According to Boltzmann equation in r2SCAN+U, MoBO3 (P63/m, #176) has a wave-like tunneling fraction of the lattice thermal conductivity at room temperature from the Boltzmann transport equation with r2SCAN+U of 0.58 % and a r2SCAN+U BTE mode-averaged phonon linewidth normalized by frequency at room temperature of 0.74 %.

At the Boltzmann equation in r2SCAN+U level, NiPtO$_{3}$ (P2$_{1}$/c, no. 14) shows a wave-like tunneling fraction of the lattice thermal conductivity at room temperature from the Boltzmann transport equation with r2SCAN+U of 1.03 % and a r2SCAN+U BTE mode-averaged phonon linewidth normalized by frequency at room temperature of 0.74 %.

At the Boltzmann equation in r2SCAN+U level, WMo$_{2}$O$_{6}$ (P321, no. 150) shows a wave-like tunneling fraction of the lattice thermal conductivity at room temperature from the Boltzmann transport equation with r2SCAN+U of 1.91 % and a r2SCAN+U BTE mode-averaged phonon linewidth normalized by frequency at room temperature of 0.81 %.

At the Boltzmann equation in r2SCAN+U level, NbV$_{3}$O$_{8}$ (Cm, no. 8) shows a wave-like tunneling fraction of the lattice thermal conductivity at room temperature from the Boltzmann transport equation with r2SCAN+U of 6.27 % and a mean relative phonon linewidth at room temperature (r2SCAN+U) of 2.1 %.

At the Boltzmann equation in r2SCAN+U level, orthorhombic WO$_{2}$ shows a wave-like tunneling fraction of the lattice thermal conductivity at room temperature from the Boltzmann transport equation with r2SCAN+U of 0.94 %, a κ$_{L}$,max/κ$_{L}$,min at room temperature from the r²SCAN+U phonon BTE of 1.56, a smallest principal value of the lattice thermal conductivity tensor at room temperature from the Boltzmann transport equation with r²SCAN+U of 20.40 W/(m K), a r2SCAN+U BTE mode-averaged phonon linewidth normalized by frequency at room temperature of 0.49 % and an average lattice thermal conductivity at room temperature (r2SCAN+U) of 27.3 W/(m K).

According to Boltzmann equation in r2SCAN+U, SrCu$_{2}$O$_{3}$ (Cmmm, no. 65) has a wave-like tunneling fraction of the lattice thermal conductivity at room temperature from the Boltzmann transport equation with r2SCAN+U of 3.54 % and a r2SCAN+U BTE mode-averaged phonon linewidth normalized by frequency at room temperature of 2.25 %.

At the Boltzmann equation in r2SCAN+U level, CrTaO$_{4}$ (P2/c, no. 13) shows a wave-like tunneling fraction of the lattice thermal conductivity at room temperature from the Boltzmann transport equation with r2SCAN+U of 2.00 % and a mean relative phonon linewidth at room temperature (r2SCAN+U) of 1.1 %.

At the Boltzmann equation in r2SCAN+U level, CaVO$_{2}$ (R-3m, no. 166) shows a wave-like tunneling fraction of the lattice thermal conductivity at room temperature from the Boltzmann transport equation with r2SCAN+U of 0.38 % and a mean relative phonon linewidth at room temperature (r2SCAN+U) of 0.7 %.

According to Boltzmann equation in r2SCAN+U, Mo$_{2}$O$_{3}$ (Pbcn, no. 60) has a wave-like tunneling fraction of the lattice thermal conductivity at room temperature from the Boltzmann transport equation with r2SCAN+U of 1.38 % and a r2SCAN+U BTE mode-averaged phonon linewidth normalized by frequency at room temperature of 0.77 %.

At the Boltzmann equation in r2SCAN+U+rVV10 level, BeCo$_{2}$O$_{4}$ (Pnma, no. 62) shows a wave-like tunneling fraction of the lattice thermal conductivity at room temperature from the Boltzmann transport equation with r2SCAN+U of 0.00 % and a r2SCAN+U BTE mode-averaged phonon linewidth normalized by frequency at room temperature of 0.20 %.

According to Boltzmann equation in r2SCAN+U, Sr7Mn4O13 (P21/c) has a wave-like tunneling fraction of the lattice thermal conductivity at room temperature from the Boltzmann transport equation with r2SCAN+U of 24.71 % and a r2SCAN+U BTE mode-averaged phonon linewidth normalized by frequency at room temperature of 2.71 %.

At the Boltzmann equation in r2SCAN+U level, CaCrTi(PO4)3 (R3c) shows a wave-like tunneling fraction of the lattice thermal conductivity at room temperature from the Boltzmann transport equation with r2SCAN+U of 39.47 % and a r2SCAN+U BTE mode-averaged phonon linewidth normalized by frequency at room temperature of 3.62 %.

At the Boltzmann equation in r2SCAN+U level, CuBe$_{4}$CoO$_{6}$ (R-3m, no. 166) shows a wave-like tunneling fraction of the lattice thermal conductivity at room temperature from the Boltzmann transport equation with r2SCAN+U of 0.18 %, a κ$_{L}$,max/κ$_{L}$,min at room temperature from the r²SCAN+U phonon BTE of 4.48, a smallest principal value of the lattice thermal conductivity tensor at room temperature from the Boltzmann transport equation with r²SCAN+U of 37.36 W/(m K), a r2SCAN+U BTE mode-averaged phonon linewidth normalized by frequency at room temperature of 0.25 % and an average lattice thermal conductivity at room temperature (r2SCAN+U) of 124.1 W/(m K).

According to Boltzmann equation in r2SCAN+U, MgV$_{4}$O$_{9}$ (P4/n, no. 85) has a wave-like tunneling fraction of the lattice thermal conductivity at room temperature from the Boltzmann transport equation with r2SCAN+U of 37.65 % and a mean relative phonon linewidth at room temperature (r2SCAN+U) of 6.5 %.

At the Boltzmann equation in r2SCAN+U level, NbV3O4(PO4)4 (Pm) shows a wave-like tunneling fraction of the lattice thermal conductivity at room temperature from the Boltzmann transport equation with r2SCAN+U of 12.16 %, a r2SCAN+U anisotropy ratio (max/min) of the lattice thermal conductivity at room temperature of 2.5, a smallest eigenvalue of the κ$_{lat}$ tensor (r2SCAN+U, T = 300 K) of 2.81 W/(m K), a mean relative phonon linewidth at room temperature (r2SCAN+U) of 1.9 % and a directionally averaged κ$_{L}$ at room temperature (BTE, r2SCAN+U) of 4.27 W/(m K).

According to Boltzmann equation in r2SCAN+U, Pt$_{2}$TiO$_{6}$ (C2/m, no. 12) has a wave-like tunneling fraction of the lattice thermal conductivity at room temperature from the Boltzmann transport equation with r2SCAN+U of 1.03 %, a κ$_{L}$,max/κ$_{L}$,min at room temperature from the r²SCAN+U phonon BTE of 4.75, a smallest principal value of the lattice thermal conductivity tensor at room temperature from the Boltzmann transport equation with r²SCAN+U of 12.30 W/(m K), a r2SCAN+U BTE mode-averaged phonon linewidth normalized by frequency at room temperature of 1.46 % and an average lattice thermal conductivity at room temperature (r2SCAN+U) of 31.2 W/(m K).